Simulation summary

Crystal; Case; Theory; Remark; Minimum Rh(ads)-Rh(surf) bond distance [Å]; Nearest surface Rh distance from adsorbate Cl [Å]; Nearest surface Rh distance from adsorbate P [Å]; Intramolecular Rh–Cl bond length of the adsorbed species [Å]; r_max(Rh–P), adsorbate-internal bonds [Å]; r_max(F–P), adsorbate-internal bonds [Å]
RhCl(PF3)2 on H/Rh(111) at an H precoverage of 5.1 atoms/nm²; 1.57 nm² cell; rev-vdW-DF2; it may split as it lands; 2.53; 2.38; 2.23; 2.40; 2.42; 1.65